With G0W0@ωB97X-D3(BJ)//ωB97X-D3(BJ), we obtain for gaseous HfCp2(OMe)2 (name: bis(cyclopentadienyl)dimethoxohafnium) (remark: not checked against measurements) a negative of the energy of occupied level 19 relative to vacuum, counted from the highest, degenerate levels grouped of 29.2 eV.
Calculations on gaseous RhCp(CO)(NCMe) (name: (acetonitrile)(carbonyl)(cyclopentadienyl)rhodium) with G0W0@ωB97X-D3(BJ)//ωB97X-D3(BJ) (remark: not checked against measurements) yield a negative of the energy of occupied level 19 relative to vacuum, counted from the highest, degenerate levels grouped of 25.4 eV, a negative of the energy of occupied level 20 relative to vacuum, counted from the highest, degenerate levels grouped of 26.5 eV, a negative of the energy of occupied level 21 relative to vacuum, counted from the highest, degenerate levels grouped of 29.4 eV and a negative of the energy of occupied level 22 relative to vacuum, counted from the highest, degenerate levels grouped of 33.2 eV.
Calculations on gaseous GaMe(dmae) (name: (2-dimethylaminoethoxo)(methyl)gallium) with G0W0@ωB97X-D3(BJ)//ωB97X-D3(BJ) (remark: not checked against measurements) yield a negative of the energy of occupied level 19 relative to vacuum, counted from the highest, degenerate levels grouped of 16.5 eV, a negative of the energy of occupied level 20 relative to vacuum, counted from the highest, degenerate levels grouped of 17.2 eV, a negative of the energy of occupied level 21 relative to vacuum, counted from the highest, degenerate levels grouped of 19.5 eV, a negative of the energy of occupied level 22 relative to vacuum, counted from the highest, degenerate levels grouped of 21.4 eV, a negative of the energy of occupied level 23 relative to vacuum, counted from the highest, degenerate levels grouped of 21.4 eV and a negative of the energy of occupied level 24 relative to vacuum, counted from the highest, degenerate levels grouped of 23.8 eV.
Calculations on gaseous Cu(OAc)2 (name: bis(acetato)copper) with G0W0@ωB97X-D3(BJ)//ωB97X-D3(BJ) (remark: not checked against measurements) yield a negative of the energy of occupied level 19 relative to vacuum, counted from the highest, degenerate levels grouped of 14.6 eV, a negative of the energy of occupied level 20 relative to vacuum, counted from the highest, degenerate levels grouped of 14.7 eV, a negative of the energy of occupied level 21 relative to vacuum, counted from the highest, degenerate levels grouped of 16.2 eV, a negative of the energy of occupied level 22 relative to vacuum, counted from the highest, degenerate levels grouped of 16.3 eV, a negative of the energy of occupied level 23 relative to vacuum, counted from the highest, degenerate levels grouped of 16.3 eV and a negative of the energy of occupied level 24 relative to vacuum, counted from the highest, degenerate levels grouped of 16.5 eV.
With G0W0@ωB97X-D3(BJ)//ωB97X-D3(BJ), we obtain for gaseous CoOBr2 (name: dibromooxocobalt) (remark: not checked against measurements) a negative of the energy of occupied level 19 relative to vacuum, counted from the highest, degenerate levels grouped of 16.1 eV, a negative of the energy of occupied level 20 relative to vacuum, counted from the highest, degenerate levels grouped of 16.5 eV, a negative of the energy of occupied level 21 relative to vacuum, counted from the highest, degenerate levels grouped of 24.4 eV, a negative of the energy of occupied level 22 relative to vacuum, counted from the highest, degenerate levels grouped of 29.0 eV and a negative of the energy of occupied level 23 relative to vacuum, counted from the highest, degenerate levels grouped of 30.8 eV.
With G0W0@ωB97X-D3(BJ)//ωB97X-D3(BJ), we obtain for gaseous FeI(CO)3 (name: tricarbonyliodoiron) (remark: not checked against measurements; a ground state's spin is unsure) a negative of the energy of occupied level 19 relative to vacuum, counted from the highest, degenerate levels grouped of 19.6 eV, a negative of the energy of occupied level 20 relative to vacuum, counted from the highest, degenerate levels grouped of 19.8 eV, a negative of the energy of occupied level 21 relative to vacuum, counted from the highest, degenerate levels grouped of 20.4 eV and a negative of the energy of occupied level 22 relative to vacuum, counted from the highest, degenerate levels grouped of 35.7 eV.
With G0W0@ωB97X-D3(BJ)//ωB97X-D3(BJ), we obtain for gaseous CuCl(thf) (name: chloro(tetrahydrofuran)copper) (remark: not checked against measurements) a negative of the energy of occupied level 19 relative to vacuum, counted from the highest, degenerate levels grouped of 25.1 eV, a negative of the energy of occupied level 20 relative to vacuum, counted from the highest, degenerate levels grouped of 26.1 eV and a negative of the energy of occupied level 21 relative to vacuum, counted from the highest, degenerate levels grouped of 33.6 eV.
Calculations on gaseous RhFCl2 (name: dichlorofluororhodium) with G0W0@ωB97X-D3(BJ)//ωB97X-D3(BJ) (remark: not checked against measurements) yield a negative of the energy of occupied level 19 relative to vacuum, counted from the highest, degenerate levels grouped of 15.1 eV, a negative of the energy of occupied level 20 relative to vacuum, counted from the highest, degenerate levels grouped of 15.9 eV, a negative of the energy of occupied level 21 relative to vacuum, counted from the highest, degenerate levels grouped of 16.3 eV, a negative of the energy of occupied level 22 relative to vacuum, counted from the highest, degenerate levels grouped of 16.4 eV, a negative of the energy of occupied level 23 relative to vacuum, counted from the highest, degenerate levels grouped of 17.0 eV and a negative of the energy of occupied level 24 relative to vacuum, counted from the highest, degenerate levels grouped of 25.3 eV.
Calculations on gaseous Si(OMe)3(StBu) (name: (tert-butanethiolato)trimethoxysilane) with G0W0@ωB97X-D3(BJ)//ωB97X-D3(BJ) yield a negative of the energy of occupied level 19 relative to vacuum, counted from the highest, degenerate levels grouped of 18.2 eV.
Calculations on gaseous Cu(nacnac)(PF3) (name: (N,N'-dimethyl-2,4-pentanediiminato)(trifluorophosphine)copper) with G0W0@ωB97X-D3(BJ)//ωB97X-D3(BJ) (remark: not checked against measurements) yield a negative of the energy of occupied level 19 relative to vacuum, counted from the highest, degenerate levels grouped of 15.7 eV, a negative of the energy of occupied level 20 relative to vacuum, counted from the highest, degenerate levels grouped of 15.9 eV, a negative of the energy of occupied level 21 relative to vacuum, counted from the highest, degenerate levels grouped of 16.1 eV, a negative of the energy of occupied level 22 relative to vacuum, counted from the highest, degenerate levels grouped of 16.3 eV, a negative of the energy of occupied level 23 relative to vacuum, counted from the highest, degenerate levels grouped of 16.9 eV and a negative of the energy of occupied level 24 relative to vacuum, counted from the highest, degenerate levels grouped of 17.5 eV.
With G0W0@ωB97X-D3(BJ)//ωB97X-D3(BJ), we obtain for gaseous Mo(MeCp)(NO) (name: (methylcyclopentadienyl)(nitrosyl)molybdenum) (remark: not checked against measurements; a ground state's spin is unsure) a negative of the energy of occupied level 19 relative to vacuum, counted from the highest, degenerate levels grouped of 15.1 eV, a negative of the energy of occupied level 20 relative to vacuum, counted from the highest, degenerate levels grouped of 17.1 eV, a negative of the energy of occupied level 21 relative to vacuum, counted from the highest, degenerate levels grouped of 18.0 eV, a negative of the energy of occupied level 22 relative to vacuum, counted from the highest, degenerate levels grouped of 18.4 eV, a negative of the energy of occupied level 23 relative to vacuum, counted from the highest, degenerate levels grouped of 19.9 eV and a negative of the energy of occupied level 24 relative to vacuum, counted from the highest, degenerate levels grouped of 20.3 eV.
With G0W0@ωB97X-D3(BJ)//ωB97X-D3(BJ), we obtain for gaseous ZrCl3(OAc) (name: (acetato)trichlorozirconium) (remark: not checked against measurements) a negative of the energy of occupied level 19 relative to vacuum, counted from the highest, degenerate levels grouped of 31.4 eV, a negative of the energy of occupied level 20 relative to vacuum, counted from the highest, degenerate levels grouped of 34.4 eV and a negative of the energy of occupied level 21 relative to vacuum, counted from the highest, degenerate levels grouped of 38.9 eV.